Computed values

Formula; Method; Remark; log10(k′/s⁻¹), with k′ the pseudo-first-order rate constant at 100 Pa co-reactant and 200 °C; log10(k′/s⁻¹), with k′ the pseudo-first-order rate constant at 100 Pa co-reactant and 300 °C; log10(k′/s⁻¹), with k′ the pseudo-first-order rate constant at 100 Pa co-reactant and 400 °C
the gas-phase reaction Sb(OtBu)3 + H2O → Sb(OH)(OtBu)2 + tBuOH; transition-state theory on r2SCAN-D4//PBE0-D3(BJ); "not checked against measurements; the barrier from the reactants' complex may be much higher"; -2.2; -1.5; -1.0
the gas-phase reaction Mn(EtCp)2 + H2O → Mn(EtCp)(OH) + EtCpH; transition-state theory on ωB97M(2)//PBE0-D3(BJ); "not checked against measurements; a ground state's spin is unsure; the products need a change of spin; the barrier from the reactants' complex may be much higher"; -17.6; -14.1; -11.6
gas-phase reaction GaMe2Cl + H2O → GaMeCl(OH) + CH4; transition-state theory on ωB97M-V//PBE0-D3(BJ); "not checked against measurements; the barrier from the reactants' complex may be much higher"; -4.5; -3.2; -2.3
gas-phase reaction HfCp2Cl2 + NH3 → HfCpCl2(NH2) + CpH; transition-state theory on ωB97M-V//PBE0-D3(BJ); "not checked against measurements; the barrier from the reactants' complex may be much higher"; -12.2; -9.6; -7.8